Simulation summary

formula  space group  functional  mean atomic volume [A^3/atom]
Ta2NbCN2  Amm2, no. 38  PET-OMAD-S (machine-learned potential)  11.5